Task: estimate the DFT-LDA result for HfSnPtS6 in P312 (remark: doubtful).
Answer: hole mass (harmonic mean over directions) 1.056 m_e

Task: estimate the r2SCAN+D4 result for GaAl₃P₂As₂ in P-1.
Answer: hole mass (harmonic mean over directions) 0.208 m_e and energy of mixing from Ga2PAs and Al2PAs in the P21/m structure -6.020 meV/atom